Simulation summary

formula & symmetry & system & theory & remark & result \\
\hline
fluorinated α-phase Al2O3(0001), 5.1 terminal and 5.1 bridging fluorine atoms per square nanometre & - & recoil ejection of Al from the surface, kick along the outward normal to the Al atom, which has 5 Al-O and 1 Al-F bonds to the surface and lies 3.24 Å below the highest atom, 1.37 nm² cell at 0 K, one trajectory after a recoil of 24.94 eV & r²SCAN molecular dynamics & - & restoring force F acting on the recoiling Al atom at 78.66 fs 0.35 eV/Å; restoring force F acting on the recoiling Al atom at 87.36 fs 0.29 eV/Å \\
wurtzite AlN & - & S on the N site adjacent to Hf on the Al site (S_N–Hf_Al), charge 0, spin 1, about C3v symmetry, nucleus: Al with 4 N at 1.89 to 1.93 Å, 4.39 Å from the atom with the most spin & r²SCAN on HSE06 geometries & - & ²⁷Al quadrupolar coupling constant 4.22 MHz; Voronoi spin population of the atom 0.009 electrons \\
zinc-blende ZnS & - & interstitial Al (Al_i) & r2SCAN & this charge state isn't settled & Q_Bader(Al), q = -1 1.63 e \\
C & Fd-3m & Al on C's site next to Al on C's site, in its lowest form at each charge & HSE06 & - & algebraically smallest eigenvalue of Pij, the elastic dipole tensor, in the 0 charge state (positive if the crystal expands) 19.3 eV; intermediate eigenvalue of the elastic dipole tensor in charge state 0 (positive for lattice expansion) 61.9 eV; P1 in the 0 charge state (elastic dipole principal values ordered P1 ≥ P2 ≥ P3, positive for dilatation of the crystal) 61.9 eV \\
the aqueous reaction S(O)2(OH)(OOH) + H16Si10 (SMILES [SiH2]1[SiH]2[SiH2][SiH]3[SiH2][SiH]1[SiH2][SiH]([SiH2]2)[SiH2]3) → H2SO4 + H16OSi10 (SMILES O[Si]12[SiH2][SiH]3[SiH2][SiH]([SiH2][SiH]([SiH2]3)[SiH2]1)[SiH2]2) & - & undissociated molecules at 1 mol/L in pure water, no explicit solvent & LC-ωPBE-D3(BJ)/SMD//B3LYP-D4 & checked against only a few measurements & ΔrG(25 °C) -420.7 kJ mol⁻¹ \\
Ti-substituted α-Ga2O3 (R-3c, 1.56% Ti on the Ga site, 6.5×10²⁰ cm⁻³) & - & periodic array of neutral dopants, at the undoped r2SCAN lattice, site symmetry 1, no spin-orbit coupling & TASK on r²SCAN geometries & not checked against measurements; another form is close in energy, and other methods may prefer it & lowest min.-spin Ti d-level centroid in the CB, E − E_VBM 6.11 eV; lower band edge of the lowest minority-channel Ti d resonance in the conduction band with respect to the VBM 6.01 eV; upper band edge of the lowest minority-channel Ti d state in the conduction band relative to the VBM 6.20 eV; lowest minority-spin CB Ti d level occupation 0.0 %; Ti character of the lowest minority spin Ti d-derived conduction-band level 80 % \\
reaction Ir(MeCp)(chd)* → Ir(cyclo[CH2CHCHCHCHCH])(MeCp)* + H* on Ir(211) precovered with 5.5 H per nm² & - & 1.82 nm² cell, chd: 1,3-cyclohexadiene & harmonic transition-state theory on optB88-vdW//rev-vdW-DF2 & the same calculation in rev-vdW-DF2 missed its lab check on clean surfaces' barriers; an adsorbate's ring lies on the surface, and has nearly left its metal; may be too fast, as any rise to the separated fragments isn't counted & log10 of the rate constant of the forward reaction in s⁻¹ at 200 °C 7.5; log10 of the rate constant of the forward reaction in s⁻¹ at 300 °C 8.5; log10 of the rate constant of the forward reaction in s⁻¹ at 400 °C 9.1 \\
the aqueous reaction HF + H16GeO2Si9 (SMILES [OH][Ge]1([OH])[SiH]2[SiH2][SiH]3[SiH2][SiH]([SiH2]2)[SiH2][SiH]1[SiH2]3) → H17FGeO2Si9 (SMILES [OH][Ge]([OH])([F])[SiH]1[SiH2][SiH]2[SiH2][SiH2][SiH2][SiH]([SiH2]2)[SiH2]1) & - & undissociated molecules at 1 mol/L in pure water, no explicit solvent & ωB97M-V/SMD//B3LYP-D4 & checked against only a few measurements; the continuum hydrates HF too weakly & ΔrG(25 °C) -33.2 kJ mol⁻¹; electronic reaction energy ΔE -62.1 kJ mol⁻¹ \\
MgO bulk phase & Fm-3m & etch reaction MgO(s) + 2 HCl(g) + 2 CH3CN(g) → MgCl2(CH3CN)2(g) + H2O(g) & r²SCAN+rVV10 & - & energy change of the overall reaction per etched atom -0.47 eV \\
dissociation of adsorbed Ta(CH3)3Cl2 into adsorbed Ta(CH3)3Cl and adsorbed Cl on the Si-terminated (10-12) surface of TaSi2 precovered with 7.9 Cl per nm² & - & 1.53 nm² cell & harmonic transition-state theory on RPBE//rev-vdW-DF2 & the surface itself rearranges; the layer rearranges into a lower form than its reference; the layer has a lower arrangement that the search missed; counts from the reactant's rearranged layer; the top may be too high, as its layer is in a higher form than the reactant's; may include a further rebuilding of the surface; no saddle was found on the path; may be too fast, as any rise to the separated fragments isn't counted; the reactant is unbound in this method, so this means little & log10 of the rate constant of the forward reaction in s⁻¹ at 200 °C -4.7; log10 of the rate constant of the forward reaction in s⁻¹ at 300 °C -1.3; log10 of the rate constant of the forward reaction in s⁻¹ at 400 °C 1.2 \\
W & Pm-3n & Br trapped at a vacancy, the lowest of the inequivalent W sites, Br next to 10 W & r2SCAN & - & net Bader charge of bromine -0.69 e; V_Bader(Br) 16.4 Å3 \\
protolytic elimination of HF from HfFI3 + HI to form HfI4 in the gas phase & - & - & ωB97X-D3(BJ) & - & distance between the newly bonded Hf and I atoms in the first product 2.64 Å; MBO(Hf–I) for the new bond in the first product 1.26; Hirshfeld partial charge on the Hf atom of the first product 0.39 e; new H–F bond length in the second product 0.93 Å; Mayer bond order between the newly bonded H and F atoms in the second product 0.97 \\
Pt on Ta's site in amorphous Ta75Si25 & - & mean over sites & RPBE on r²SCAN geometries & not checked against measurements; a learned potential made the glass & site-substitution energy against elemental bulk Pt and Ta -0.99 eV \\
CH3C(CH2)NCH2* dissociation to CH3C(CH2)NCH* and H* on NiSi(010) with mixed Ni/Si termination (indexed with b < a < c) & - & - & rev-vdW-DF2 & - & transition-state C–H bond length for the bond being broken 1.80 Å; ν_imag of the transition state (magnitude, slab frozen) 744 cm-1; q_Bader(ads) at the TS -1.64 e; ZPVE correction to the forward barrier height -0.17 eV \\
H elimination from adsorbed cyclo[CH2CH2CH2CH2CH2] to adsorbed cyclo[CH2CH2CH2CH2CH] plus adsorbed H on the Si-terminated Mo5Si3(110) surface & - & - & RPBE//rev-vdW-DF2 & - & apparent activation barrier, referenced to the gas-phase reactant 1.73 eV \\
isolated Ni adatom on Cu(110) under 3% biaxial compressive strain & - & - & PBEsol & the same calculation in r2SCAN+rVV10 missed its lab check on metal adatoms & Ead, free-atom reference (negative for exothermic adsorption) -4.509 eV \\
YAl3N4 & Cm & Au on Y's site, an ordered alloy & r2SCAN & - & Q_Bader(Au), q = +2 -0.07 e; Q_Bader(Au), q = 0 0.42 e; Q_Bader(Au), q = -1 0.23 e; Q_Bader(Au), q = -2 -0.04 e \\
amorphous In-Ga-Zn-O (In:Ga:Zn = 5:1:6) & - & Zn atom (bonded to 5 O; 3.38 Å from the defect) at interstitial H (charge -1; as a hydroxyl; nearest metals Zn at 2.4 Å, In at 2.4 Å, Zn at 2.4 Å, In at 2.5 Å and Zn at 2.9 Å) & LAK on r²SCAN geometries & such values missed their lab check; a learned potential made the glass; the structure isn't a minimum in HSE06; it may ionize in a larger cell; metals trap two of the electrons, and in HSE06 such forms are almost never as stable as charge +1; the sign means little, as η is near 1 & ⁶⁷Zn quadrupolar coupling constant C_Q -23.8 MHz \\
cubic Sc2O3 & #206 & N on the O site (N_O), net spin 1 μB at charge +2 and 0 μB at charge +1 & HSE06 & - & mass-weighted displacement ΔQ between charge states +2 and +1 1.72 amu^½ Å; largest atomic displacement between the +2 and +1 charge states 0.12 Å \\
gaseous TaF3Cl2 & - & name: dichlorotrifluorotantalum & G0W0@ωB97X-D3(BJ)//ωB97X-D3(BJ) & not checked against measurements & binding energy of the occupied level numbered 13 from the HOMO, degenerate sets counted once 17.3 eV; binding energy of the occupied level numbered 14 from the HOMO, degenerate sets counted once 17.8 eV; binding energy of the occupied level numbered 15 from the HOMO, degenerate sets counted once 25.6 eV; binding energy of the occupied level numbered 16 from the HOMO, degenerate sets counted once 36.0 eV; binding energy of the occupied level numbered 17 from the HOMO, degenerate sets counted once 37.0 eV \\
rock-salt MgO with 2 Al for Mg and 1 Mg vacancy in 16 formula units & - & lowest arrangement found, stress-free, space group I4/mmm, pseudocubic axes a ≤ b ≤ c, single domain at 0 K and fixed strain & PBEsol & the same calculation in r2SCAN+rVV10 missed its lab check; r2SCAN+rVV10 misses the rise in permittivity seen in real (Be,Mg)O films & mean zero-frequency dielectric permittivity ε(0) 15.4; static relative permittivity along the a axis 25.6; b-axis static k value 10.3; static permittivity εc 10.3 \\
zinc-blende-type Al0.67Sc0.33N alloyed with Ca and Si at cation fractions of 8.33% and 8.33%, respectively & - & stress-free, one quasi-random Al24Sc16Si4Ca4N48 cell & r2SCAN & not checked against measurements & total energy difference with respect to the wurtzite phase 87.3 meV per formula unit \\
NbB2 & #191 & V_B–Cl complex, Cl next to 1 B & r2SCAN & the real crystal is probably full of vacancies, unlike this ideal one; rough, from a coarse k-mesh & relaxation volume ΔV_rel 16.7 Å3 \\
amorphous GaZnO_x (Ga/Zn = 1/1) & - & Ga atom (with a share of the trapped electrons; neighbours O at 1.85, 1.99 and 2.05 Å; nearest metal Zn at 2.36 Å; 2.46 Å from the defect) at interstitial H (charge -1; as a hydroxyl; nearest metals Ga at 2.5 Å, Ga at 2.6 Å, Zn at 2.6 Å, Zn at 2.9 Å and Zn at 3.4 Å) & r²SCAN ΔSCF & not checked against measurements; a learned potential made the glass; metals trap two of the electrons; includes a lasting rearrangement of the glass; without the cell's charged background, about 0.2 eV higher per unit of positive charge & Ga 2p XPS binding energy shift vs. the mean over Ga atoms in the defect-free film -0.72 eV \\
amorphous InZnO_x (In/Zn = 5/1) & - & In atom (neighbours O at 2.09, 2.14, 2.19 and 2.30 Å; H at 1.75 Å; nearest metal Zn at 3.22 Å; 1.75 Å from the defect) at an O vacancy holding two H (charge 0; as two H on metals; the missing O was bonded to 3 In; nearest metals In at 2.0 Å, In at 2.3 Å, In at 2.5 Å, Zn at 2.9 Å and In at 3.4 Å) & HSE06 ΔSCF on r²SCAN geometries & not checked against measurements; a learned potential made the glass & In 3d XPS binding energy shift vs. the mean over In atoms in the defect-free film 0.14 eV \\
OsAl & #221 & potassium impurity atoms dissolved, rich limits set by the pure elements or spontaneous vacancies, ignoring other compounds & PBEsol on r²SCAN geometries & the same calculation in r2SCAN missed its lab check; this route is in doubt & activation energy for Os-vacancy-mediated diffusion at equilibrium under Os-rich conditions, referenced to the most stable site 3.92 eV; equilibrium activation energy for diffusion by the Os vacancy mechanism, relative to its most stable site (Al-rich limit) 3.21 eV \\
bond scission of adsorbed CH3CHOH that gives CH3CHO* and H* on nickel (111) & - & - & rev-vdW-DF2 & - & transition-state O–H bond length for the bond being broken 1.40 Å; ν_imag of the transition state (magnitude, slab frozen) 1220 cm-1; q_Bader(ads) at the TS -0.29 e; ZPVE correction to the forward barrier height -0.23 eV \\
OSG network (SiCOH) of composition Si30C10O55H30 with a third as many CH3 groups as silicon atoms & - & reaction Si-CH3 + CH3OH → Si-OCH3 + CH4 of one molecule with one Si-CH3 bond, at one 1.84 Å bond picked as typical, with the attacked Si bonded to 3 O and 1 C, and the leaving C to 3 H and 1 Si at angles of 109°, 111° and 112° to the bond & r²SCAN+rVV10 & barely checked against measurements; the glass is a bond-switching model; probably about 0.2 eV too low, to judge by coupled cluster on molecules & transition-state energy relative to the gas-phase molecule and pristine glass 1.53 eV; barrier height from the molecule's lowest-energy configuration adjacent to the bond 1.94 eV \\
Ga2O3 in the amorphous phase & - & Ga atom (bonded to 4 O; 3.08 Å from the defect) at interstitial H (charge -1; as H on metal; nearest metals Ga at 1.6 Å, Ga at 2.0 Å, Ga at 3.1 Å, Ga at 3.6 Å and Ga at 3.6 Å) & r2SCAN & such values missed their lab check; a learned potential made the glass; usually not the lowest form at this charge & ⁷¹Ga C_Q -20.7 MHz; quadrupole asymmetry parameter η 0.84 \\
monoclinic ZrO2 & #14 & Pt on the Zr site (Pt_Zr), net spin 1 μB at charge -3 and 0 μB at charge -4, in a metastable form at charge -3 & HISS & it has rearranged away from the named sites; one charge is never the lowest (negative U); such values missed their lab check & reorganisation energy λ for q = -3, starting at the q = -4 equilibrium geometry 1.33 eV; SHR in charge state -3, from the geometry of charge state -4 48; ħΩ (charge -3, -3/-4 configuration coordinate) 23 meV; reorganisation energy λ for q = -4, starting at the q = -3 equilibrium geometry 1.56 eV; SHR in charge state -4, from the geometry of charge state -3 65; ħΩ (charge -4, -3/-4 configuration coordinate) 21 meV \\
Ta4N3 & #139 & Rh on the Ta site (Rh_Ta), vacancy-ordered rock-salt structure, the lowest of the inequivalent sites & r2SCAN & - & net Bader charge of rhodium -0.56 e; μ(Rh) 0 μ_B; relaxation volume ΔV_rel 2.6 Å3; minimum Rh-N distance 2.47 Å; minimum Rh-Ta distance 2.57 Å \\
the reaction MoO2(acac)2* → MoO2(acac)* + acac* on Mo(110) precovered with 4.6 NH per nm² & - & 1.75 nm² cell, acac: acetylacetonate & r²SCAN+rVV10//rev-vdW-DF2 & the same calculation in rev-vdW-DF2 missed its lab check on clean surfaces' barriers; only an estimate, as no saddle converged & activation energy (Ea) relative to the adsorbed reactant state 1.69 eV; apparent activation barrier, referenced to the gas-phase reactant -4.46 eV; difference in gas-referenced transition-state energy between the covered and clean surfaces (covered − clean) 2.12 eV \\